Computed values

1. CaLa₂Ru in C2/m, (100) surface, 6.3 Å film: GGA-PBEsol density of states N(E) averaged over approximately EF ± 0.2 eV 0.812 states/eV per atom
2. PrRuSi₂ in P2₁/m, (010) surface, 4.1 Å film: vdW-DF2 density of states N(E) averaged over approximately EF ± 0.2 eV 1.885 states/eV per atom, spin polarisation near the Fermi level 58.25 %, highest spin moment of any atom 2.164 μ_B
3. Fe5PtPd4 in P4/mmm, (101) surface, 10.6 Å film: r²SCAN density of states N(E) averaged over approximately EF ± 0.2 eV 0.596 states/eV per atom, spin polarisation near the Fermi level -56.42 %, highest spin moment of any atom 3.416 μ_B
4. La₂Pd₄P₃ in I4̄m2, (100) surface, 8.3 Å film: HSE density of states N(E) averaged over approximately EF ± 0.2 eV 0.395 states/eV per atom
5. Y₆Au₅Sn in Cmmm, (010) surface, 7.6 Å film: HSE density of states N(E) averaged over approximately EF ± 0.2 eV 0.589 states/eV per atom
6. Fe2Pt3 in Fdd2, (010) surface, 9.7 Å film: HSE (remark: doubtful: the cells may differ in a second way, such as a distortion that only some of them made, so their differences needn't come from the stated change) density of states N(E) averaged over approximately EF ± 0.2 eV 0.361 states/eV per atom, spin polarisation near the Fermi level -28.59 %, highest spin moment of any atom 3.643 μ_B
7. strontium mononitride (SrN) in C2/m, (010) surface, 9.3 Å film: GGA-PBEsol density of states N(E) averaged over approximately EF ± 0.2 eV 0.513 states/eV per atom
8. TaFe2Pt in I-4m2: HSE density of states N(E) averaged over approximately EF ± 0.2 eV 0.355 states/eV per atom, spin polarisation near the Fermi level -35.30 %, highest spin moment of any atom 2.941 μ_B
9. V4AuAsN2 in P-6m2, (11-20) surface, 7.5 Å film: r2SCAN+SOC density of states N(E) averaged over approximately EF ± 0.2 eV 0.695 states/eV per atom
10. UMoC2 in Pnma, (001) surface, 11.0 Å film: r²SCAN density of states N(E) averaged over approximately EF ± 0.2 eV 1.059 states/eV per atom
11. CaYZn4 in Immm, (100) surface, 6.6 Å film: r²SCAN density of states N(E) averaged over approximately EF ± 0.2 eV 0.754 states/eV per atom
12. AuAgSn₂ in P2₁/m, (001) surface, 21.1 Å film: HSE (remark: doubtful) density of states N(E) averaged over approximately EF ± 0.2 eV 0.325 states/eV per atom